First-principles data

r2SCAN gives monoclinic Y2IrCu (space group P21/m, monoclinic) an Ir–Cu nearest-neighbor distance of 2.63 Å and an Y–Ir nearest-neighbor distance of 2.90 Å.